{"formula": "HCHO* → CH2* + O* on Ir(111) at a MeCp precoverage of 1.9 nm⁻²", "case": "cell cross-section 1.61 nm^2", "xc": "r²SCAN+rVV10//rev-vdW-DF2", "remark": "the same calculation in rev-vdW-DF2 missed its lab check on clean surfaces' barriers; the clean surface's cell may differ in width", "energy of the transition state less that on the clean surface, both relative to the gas [eV]": 0.10}
{"formula": "reaction W(CH3)* → W* + CH3* on Si-terminated tetragonal WSi2(112) precovered with 14.5 Si per nm²", "case": "cell cross-section 1.24 nm^2", "xc": "RPBE//rev-vdW-DF2", "remark": "the search may have missed a lower arrangement of the layer", "energy of the transition state less that on the clean surface, both relative to the gas [eV]": 0.69}
{"formula": "adsorbed Al(CH3)2Cl splitting into adsorbed Al(CH3)Cl and adsorbed CH3 on the Al-terminated (110) facet of Al3Ta, precovered with 8.6 CH3O nm⁻²", "case": "cell cross-section 1.4 nm^2", "xc": "RPBE//rev-vdW-DF2", "remark": "the layer has a lower arrangement that the search missed; the surface itself rearranges; the layer rearranges into a higher form than its reference, and a lower one may exist; the clean surface was searched harder than the layer; it binds differently on the clean surface; the clean surface's value is doubtful", "energy of the transition state less that on the clean surface, both relative to the gas [eV]": 2.97}
{"formula": "the reaction Ru(dmbd)(CO)3* → Ru(CH3C(CH2)C(CH2)CH2)(CO)3* + H* on Al-terminated RuAl(100) precovered with 6.2 CH3 per nm²", "case": "1.61 nm² cell, dmbd: 2,3-dimethylbutadiene", "xc": "optB88-vdW//rev-vdW-DF2", "remark": "the same calculation in rev-vdW-DF2 missed its lab check on clean surfaces' barriers; the barrier may be too high, as the path starts above the reactants' lowest state; it binds differently on the clean surface", "energy of the transition state less that on the clean surface, both relative to the gas [eV]": 1.90}
{"formula": "the reaction ScCp2Cl* → ScCpCl* + (Cp)* on Al/Sc-terminated Al3Sc(111) precovered with 15.3 Al per nm²", "case": "2.03 nm² cell", "xc": "r²SCAN+rVV10//rev-vdW-DF2", "remark": "the same calculation in rev-vdW-DF2 missed its lab check on clean surfaces' barriers; the surface itself rearranges; the layer rearranges into a higher form than its reference, and a lower one may exist; only an estimate, as no saddle converged; it binds differently on the clean surface; DFT didn't follow the whole path; the clean surface's value is doubtful", "energy of the transition state less that on the clean surface, both relative to the gas [eV]": 0.77}
{"formula": "the reaction Co(CH2CHCH2)(CO)3* → Co(CH2CHCH2)(CO)2* + CO* on Si-terminated CoSi2(111) precovered with 16.1 Si per nm²", "case": "1.49 nm² cell", "xc": "rev-vdW-DF2", "remark": "this method missed its lab check on clean surfaces' barriers; the barrier may be too high, as the path starts above the reactants' lowest state; only an estimate, as no saddle converged; it binds differently on the clean surface", "energy of the transition state less that on the clean surface, both relative to the gas [eV]": 0.23}
{"formula": "N2H4* → 2 NH2* step on Mo(110) bearing an adlayer of 4.5 N(CH3)2/nm²", "case": "cell cross-section 1.12 nm^2", "xc": "r²SCAN+rVV10//rev-vdW-DF2", "remark": "the same calculation in rev-vdW-DF2 missed its lab check on clean surfaces' barriers; the barrier may be too high, as the path starts above the reactants' lowest state; the layer rearranges into a higher form than its reference, and a lower one may exist", "energy of the transition state less that on the clean surface, both relative to the gas [eV]": 1.62}
{"formula": "CH3OH* → CH3* + OH* elementary step on rhodium (111) with 1.3 acac ligands per square nanometre", "case": "1.57 nm² cell, acac: acetylacetonate", "xc": "RPBE//rev-vdW-DF2", "remark": "the clean surface's cell may differ in width", "energy of the transition state less that on the clean surface, both relative to the gas [eV]": 0.05}
{"formula": "dissociation of adsorbed H2O into OH* and H* on Ru(0001) bearing 1.3 1,5-cyclooctadiene per nm²", "case": "1.59 nm² cell, cod: 1,5-cyclooctadiene", "xc": "optB88-vdW//rev-vdW-DF2", "remark": "the same calculation in rev-vdW-DF2 missed its lab check on clean surfaces' barriers; the clean surface's cell may differ in width", "energy of the transition state less that on the clean surface, both relative to the gas [eV]": 0.00}
{"formula": "the reaction Cu(hfac)(vtms)* + H* → Cu(vtms)* + Hhfac* on Al-terminated θ-CuAl2(001) precovered with 13.7 H per nm²", "case": "1.83 nm² cell, Hhfac: hexafluoroacetylacetone (enol), hfac: hexafluoroacetylacetonate, vtms: vinyltrimethylsilane, SiC5H12", "xc": "rev-vdW-DF2", "remark": "this method missed its lab check on clean surfaces' barriers; the surface itself rearranges; the layer rearranges into a higher form than its reference, and a lower one may exist; may include a further rebuilding of the surface; it binds differently on the clean surface; the clean surface's cell may differ in width; the clean surface's value is doubtful", "energy of the transition state less that on the clean surface, both relative to the gas [eV]": 1.80}
{"formula": "surface reaction TiI4* + H* ⟶ TiI3* + HI* over Al-terminated Al3Ti(110) with 17.1 nm⁻² of preadsorbed H", "case": "cell cross-section 1.4 nm^2", "xc": "RPBE//rev-vdW-DF2", "remark": "the surface itself rearranges; the layer rearranges into a higher form than its reference, and a lower one may exist; close to its periodic image, so may depend on the cell's size; the search may have missed a lower arrangement of the layer; the clean surface's value is doubtful", "energy of the transition state less that on the clean surface, both relative to the gas [eV]": 1.29}
{"formula": "surface step TiCl4* + H* → TiCl3* + HCl* on Si-terminated C54-TiSi2(111) with 17.6 H per nm² already adsorbed", "case": "cell cross-section 1.36 nm^2", "xc": "optB88-vdW//rev-vdW-DF2", "remark": "the same calculation in rev-vdW-DF2 missed its lab check on clean surfaces' barriers; the layer has a lower arrangement that the search missed; the barrier may be too high, as the path starts above the reactants' lowest state; the surface itself rearranges; the layer rearranges into a higher form than its reference, and a lower one may exist; the search may have missed a lower arrangement of the layer; may include a further rebuilding of the surface; it binds differently on the clean surface", "energy of the transition state less that on the clean surface, both relative to the gas [eV]": 1.01}
{"formula": "dissociation of adsorbed H2 into 2 adsorbed H on Al/Ni-terminated NiAl(110) precovered with CH3 at 8.5 per nm²", "case": "cell cross-section 0.94 nm^2", "xc": "optB88-vdW//rev-vdW-DF2", "remark": "the same calculation in rev-vdW-DF2 missed its lab check on clean surfaces' barriers; DFT didn't follow the whole path; it binds differently on the clean surface", "energy of the transition state less that on the clean surface, both relative to the gas [eV]": 0.58}
{"formula": "the reaction NbBr5* → NbBr4* + Br* on Si-terminated NbSi2(10-12) precovered with 6.5 CH3 per nm²", "case": "1.53 nm² cell", "xc": "r²SCAN+rVV10//rev-vdW-DF2", "remark": "the same calculation in rev-vdW-DF2 missed its lab check on clean surfaces' barriers; the barrier may be far too high, as the path may not begin at the reactant's lowest pose; the surface itself rearranges; the layer rearranges into a higher form than its reference, and a lower one may exist; may include a further rebuilding of the surface; only an estimate, as no saddle converged; it binds differently on the clean surface", "energy of the transition state less that on the clean surface, both relative to the gas [eV]": 2.57}
{"formula": "decomposition of surface-bound IrCl(CO)3 to surface-bound Ir(CO)3 and Cl on Si-terminated IrSi(011) (b < a < c) bearing an Ir precoverage of 19.1 per nm²", "case": "cell cross-section 1.57 nm^2", "xc": "r²SCAN+rVV10//rev-vdW-DF2", "remark": "the same calculation in rev-vdW-DF2 missed its lab check on clean surfaces' barriers; the clean surface's value is doubtful; it binds differently on the clean surface; the top lies below the separated reactants or products", "energy of the transition state less that on the clean surface, both relative to the gas [eV]": -0.74}
{"formula": "the reaction SiH3Cl* → SiH3* + Cl* on Ru/Si-terminated CsCl-type RuSi(110) precovered with 12.3 F per nm²", "case": "0.97 nm² cell", "xc": "r²SCAN+rVV10//rev-vdW-DF2", "remark": "the same calculation in rev-vdW-DF2 missed its lab check on clean surfaces' barriers; the layer has a lower arrangement that the search missed; the barrier may be far too high, as the path may not begin at the reactant's lowest pose; the surface itself rearranges; counts from the reactant's rearranged layer; the top may be too high, as its layer is in a higher form than the reactant's; may include a further rebuilding of the surface; only an estimate, as no saddle converged; it binds differently on the clean surface", "energy of the transition state less that on the clean surface, both relative to the gas [eV]": 2.04}